SrLa3Au2 in Pmc21
functional: r2SCAN
ρλ product along the least favorable axis: 33.4 ×10⁻¹⁶ Ω m²

Ba₂PdPt in P2₁/m, #11
functional: r2SCAN
ρλ product along the least favorable axis: 140 ×10⁻¹⁶ Ω m²

Ba₄PdSn in C2/c, #15
functional: r2SCAN
ρλ product along the least favorable axis: 84.4 ×10⁻¹⁶ Ω m²
current spin polarisation P: -19 %

Co4Ni2Pd3 in C2/m
functional: r2SCAN
ρλ product along the least favorable axis: 12.3 ×10⁻¹⁶ Ω m²
current spin polarisation P: 62 %

BaCuIn₄ in Cmcm, #63
functional: r2SCAN
ρλ product along the least favorable axis: 23.2 ×10⁻¹⁶ Ω m²

Ta₃V₈Sn in P3m1, #156
functional: r2SCAN
ρλ product along the least favorable axis: 42.0 ×10⁻¹⁶ Ω m²

YHfGa₆ in P4/mmm, #123
functional: r2SCAN
ρλ product along the least favorable axis: 14.8 ×10⁻¹⁶ Ω m²

Y₂Ni₄ZnSi₃ in P4̄m2, #115
functional: r2SCAN
ρλ product along the least favorable axis: 18.1 ×10⁻¹⁶ Ω m²

Ba₂NiAu in Amm2, #38
functional: r2SCAN
ρλ product along the least favorable axis: 35.1 ×10⁻¹⁶ Ω m²

Ca₃Ni₂As₄ in C2/m, #12
functional: r2SCAN
ρλ product along the least favorable axis: 81.4 ×10⁻¹⁶ Ω m²

La₃Zn₂In₃ in Immm, #71
functional: r2SCAN
ρλ product along the least favorable axis: 40.8 ×10⁻¹⁶ Ω m²

Y₂HfZrAs₄ in P2/m, #10
functional: r2SCAN
ρλ product along the least favorable axis: 17.6 ×10⁻¹⁶ Ω m²

SrFe₂AsP in I4mm, #107
functional: r2SCAN
ρλ product along the least favorable axis: 116 ×10⁻¹⁶ Ω m²

Y₂Ag₇Al₃ in P2/m, #10
functional: r2SCAN
ρλ product along the least favorable axis: 20.7 ×10⁻¹⁶ Ω m²

MgAg₈Ga₂ in C2/m, #12
functional: r2SCAN
ρλ product along the least favorable axis: 13.5 ×10⁻¹⁶ Ω m²

NbBeBi in Cmcm, #63
functional: r2SCAN+rVV10
ρλ product along the least favorable axis: 67.9 ×10⁻¹⁶ Ω m²

La₂Pt₆AlGe in C2/m, #12
functional: r2SCAN
ρλ product along the least favorable axis: 37.9 ×10⁻¹⁶ Ω m²

WPd₉Cu₂ in P4/mmm, #123
functional: r2SCAN
ρλ product along the least favorable axis: 13.1 ×10⁻¹⁶ Ω m²

Ba₃In₂Si₄ in C2/m, #12
functional: r2SCAN
ρλ product along the least favorable axis: 142 ×10⁻¹⁶ Ω m²

TiV₅Mn₆ in Cmmm, #65
functional: r2SCAN
ρλ product along the least favorable axis: 13.5 ×10⁻¹⁶ Ω m²
current spin polarisation P: 28 %

TiNb₆Mn₂ in C2/m, #12
functional: r2SCAN
ρλ product along the least favorable axis: 22.3 ×10⁻¹⁶ Ω m²

ordered Ba₀.₅Ca₀.₅Au₅ in Pmmm, #47
functional: r2SCAN
ρλ product along the least favorable axis: 23.5 ×10⁻¹⁶ Ω m²

LaAgGaAl2 in Imm2
functional: r2SCAN
ρλ product along the least favorable axis: 27.9 ×10⁻¹⁶ Ω m²

CrFe₆Al₅ in Cmmm, #65
functional: r2SCAN
ρλ product along the least favorable axis: 68.1 ×10⁻¹⁶ Ω m²

HoCd₂ in P6/mmm, #191
functional: r2SCAN
ρλ product along the least favorable axis: 14.8 ×10⁻¹⁶ Ω m²

Sr₂CaMg₆ in P6/mmm, #191
functional: r2SCAN
ρλ product along the least favorable axis: 21.1 ×10⁻¹⁶ Ω m²

La₂Pd₂AsP in P6̄m2, #187
functional: r2SCAN
ρλ product along the least favorable axis: 264 ×10⁻¹⁶ Ω m²

Sc₂Ni₃IrSi₄ in P4̄m2, #115
functional: r2SCAN
ρλ product along the least favorable axis: 17.0 ×10⁻¹⁶ Ω m²

Th₂Ni₄ZnSi₃ in P4̄m2, #115
functional: r2SCAN
ρλ product along the least favorable axis: 28.3 ×10⁻¹⁶ Ω m²

Ba₆PSe₂I₃ in C2/m, #12
functional: r2SCAN+rVV10
ρλ product along the least favorable axis: 36.4 ×10⁻¹⁶ Ω m²

TaNbNiRh in P4mm
functional: r2SCAN
ρλ product along the least favorable axis: 20.7 ×10⁻¹⁶ Ω m²

Nb2S in C2/m
functional: r2SCAN
ρλ product along the least favorable axis: 24.8 ×10⁻¹⁶ Ω m²